First-principles data

Task: estimate the HSE06 ΔSCF on r2SCAN geometries result for an O atom (neighbours Zn at 1.95 Å (which has 4 O), Zn at 1.99 Å (5 O), Zn at 2.06 Å (5 O), In at 2.16 Å (6 O)) in a-In–Ga–Zn–O with cation ratio In:Ga:Zn = 1:1:2 (defect-free, melt-quenched sample 6) (remark: not checked against measurements; a learned potential made the glass).
Answer: core-level O 1s binding-energy shift (relative to its element's mean in the defect-free film) -0.46 eV

Q: What does r2SCAN+rVV10 give for In and Y co-doped wurtzite AlN (4.17% and 4.17% of cation sites, respectively) (unstressed single-domain crystal, disorder represented by a single Al44In2Y2N48 quasirandom cell) (remark: this method missed its lab check)?
A: The piezoelectric constant d33 is 6.1 pm/V, the piezoelectric constant d31 is -2.5 pm/V, the piezoelectric constant d15 is -3.1 pm/V and the piezoelectric constant d33,f of a clamped film (along c) is 4.46 pm/V.

Task: estimate the r2SCAN+rVV10//rev-vdW-DF2 result for the elementary step SiCl2* → SiCl* + Cl* on CO-covered Rh(111) with 7.9 preadsorbed CO per nm² (simulation cell of 1.01 nm² in the surface plane) (remark: not checked against measurements; the slab's lower magnetic state isn't used).
Answer: reaction energy (each species adsorbed separately) -0.19 eV

Q: What does transition-state theory on optB88-vdW//r2SCAN+rVV10 give for the reaction [CHO2]* + MoCl5 → Cl* + [CHO2]MoCl4* at a full inhibitor layer of HCOOH (bound by HCOOH → CHO2* + ½ H2; 5.6 per nm²) on bare (100) face of TiN (1.78 nm² slab cell, gas phase at 10 Pa) (remark: not checked against measurements; each molecule is taken to wait as the bound ion; from a constrained structure, not a true saddle; its electronic state is in doubt; with estimated vibrations)?
A: The log10 of the reverse rate constant in s⁻¹ (400 °C) is 5.1.

Q: What does ωB97M-V//ωB97X-D3(BJ) give for the polar dissociation of an isolated RuOI2 molecule to RuI2⁺ and O⁻ by electron impact (remark: not checked against measurements; a ground state's spin is unsure)?
A: The thermochemical threshold energy at 0 K is 11.79 eV.

Task: estimate the TASK result for a-Al2O3/a-InGaZn4O7 interface with a nearby oxygen vacancy (2.2 Å into the a-InGaZn4O7 from interface 1) (remark: one site in one model; shallow levels aren't counted; a lower structure may be missing).
Answer: stable charge with the Fermi level at the VBM of amorphous InGaZn4O7 2 e and stable charge with the Fermi level at the CBM of amorphous InGaZn4O7 0.00 e

Task: estimate the DFT-HSE06 result for H_i-Va_Zn in InGaZnO4 [P2/m] (Ga and Zn ordered in rows, charge 0, spin 1/2, about C1 symmetry, nucleus: Ga with 5 O at 1.87 to 2.11 Å, 1.89 Å from the atom with the most spin) (remark: this charge is never the stable one; the isotropic part lacks core polarization).
Answer: principal ⁶⁹Ga hyperfine value (smallest in size) -92.3 MHz, principal ⁶⁹Ga hyperfine value (middle in size) -93.5 MHz and principal ⁶⁹Ga hyperfine value (largest in size) -95.7 MHz

Task: estimate the r2SCAN+rVV10 result for w-GaN:Lu with Lu at 8.33% of cation sites ((0001) film, -1% biaxial strain, one Ga44Lu4N48 SQS, single-domain) (remark: this method missed its lab check).
Answer: piezoelectric constant d33,f of a clamped film (along its normal) 2.35 pm/V

Task: estimate the HSE06 on r2SCAN geometries result for an O atom (bonded to 2 In and 2 Ga; 2.52 Å from the defect) at interstitial H (charge -1; as H on metal; nearest metals Ga at 1.8 Å, In at 1.9 Å, Ga at 2.8 Å, In at 3.1 Å and In at 3.3 Å) in a-In–Ga–Zn–O with cation ratio In:Ga:Zn = 2:2:1 (remark: such values missed their lab check; a learned potential made the glass; usually not the lowest form at this charge; the sign means little, as η is near 1).
Answer: quadrupole coupling C_Q of ¹⁷O 1.43 MHz

Q: What does r2SCAN ΔSCF on HSE06 geometries give for an O atom (bonded to 2 Si at 1.60 Å with an angle of 156°; 2.9 Å from the defect's centre; 4.6 Å into the amorphous SiO2 from the interface) at an O dangling bond (backed by one Si) with F in place of the O (charge 0; 5.4 Å into the amorphous SiO2 from the interface) in a stack of SiO2-covered Si(001) (model #3) (remark: atoms' shifts narrowly missed their lab check; one small model of the interface)?
A: The core-level O 1s binding-energy shift (relative to the mean line inside the amorphous SiO2 without the defect) is -0.11 eV.

Q: What does transition-state theory on optB88-vdW//r2SCAN+rVV10 give for the reaction Ru(tmm)(CO)3 → Ru(tmm)(CO)2* + CO (Ru(tmm)(CO)3 = tricarbonyl(trimethylenemethane)ruthenium) at a full inhibitor layer of benzotriazole (bound by benzotriazole + NH2* → C6H4N3* + NH3; 3.4 per nm²) on amorphous Si3N4 with 4.3 NH2 and 4.3 NH per nm² (1.16 nm² cell, gas at 10 Pa) (remark: not checked against measurements; from a constrained structure, not a true saddle; its edge-sharing tetrahedra may be unusually reactive; one patch of a glass that a learned potential made; the slab has a lower form; with estimated vibrations)?
A: The Arrhenius activation energy of the reaction from the adsorbed state (250 °C) is 3.57 eV, the log10 of the rate constant of the reaction from the adsorbed state in s⁻¹ (250 °C) is -20.9 and the log10 of the reaction probability per collision (250 °C) is -32.0.

Q: What does ωB97X-D3(BJ) give for gaseous GaMe(CF3) (name: methyl(trifluoromethyl)gallium)?
A: The Hirshfeld charge on the Ga atom is 0.38 e, the Hirshfeld charge on the methyl ligand is -0.12 e, the Hirshfeld charge on the trifluoromethyl ligand is -0.26 e, the Hirshfeld spin population on the Ga atom is 0.72, the Hirshfeld spin population on the methyl ligand is 0.15 and the Hirshfeld spin population on the trifluoromethyl ligand is 0.13.

Task: estimate the r2SCAN ΔSCF on r2SCAN+rVV10 geometries result for a C atom (in C3H7Cl3MoO; bonded to 3 H and C; one of 2 alike) of the adsorbed product of the step O-MoCl4* + iPrOH → O-MoCl3(OiPr)* + HCl (earlier: MoCl5 binds at O-H and loses Cl as HCl) on α-cristobalite SiO2 (101) with silanol number αOH = 4.9 nm⁻² (single silanols) (coverage = 0.61/nm2) (remark: its lab check passed, but had no case like this; the product may have lower forms).
Answer: core-level C 1s binding energy (from the vacuum level of the adsorbate-free surface, calibrated to one measured line) 290.45 eV

Q: What does r2SCAN+rVV10 give for an unsupported 5-cation-layer (111) slab cleaved from ferroelectric o-HfO2 (Pca21) (peroxide-type oxygen adsorption on both sides, 1 O per side per 45 Å² cell, polar c-axis) (remark: not checked against measurements)?
A: The spacing between cation layers 1 and 2 (counted from the polarization's positive face) is 2.980 Å, the spacing between cation layers 2 and 3 (counted from the polarization's positive face) is 2.959 Å, the spacing between cation layers 3 and 4 (counted from the polarization's positive face) is 2.960 Å and the spacing between cation layers 4 and 5 (counted from the polarization's positive face) is 2.935 Å.

Task: estimate the DFT-r2SCAN result for Ta at the [1-100](11-24) STGB in hcp Ru (tilt axis [1-100], boundary plane (11-24)) (A = 0.65 nm² per solute) (remark: only its sign was checked against measurements; the host has moments that may be an artifact).
Answer: Rice-Wang change in the work of separation per solute atom (negative if embrittling) (solute left where the cleavage finds it) 0.08 eV and change in the work of separation per area (solute left where the cleavage finds it) 0.02 J/m²

Task: estimate the RPBE result for Ta at the coincidence interface of Cu(111) with Ru(0001) (one solute atom per 0.72 nm², matched at 13:12 surface cells, rotated by 16.1°, Ru strained by -2.7% and -2.7%) (remark: not checked against measurements; an idealized interface, with no sites tried inside the Ru).
Answer: segregation energy from a substitutional site in bulk Cu (negative if bound) (most stable site) -1.30 eV